1. m-hafnium(IV) oxide, Au_i, total magnetic moment 0 μB for q = +1 and 1 μB for q = 0: HISS (remark: one charge is never the lowest (negative U); such values missed their lab check) vertical emission energy if radiative (electron capture at charge +1) 0.45 eV, vertical photoionization energy (electron release from charge 0) 3.01 eV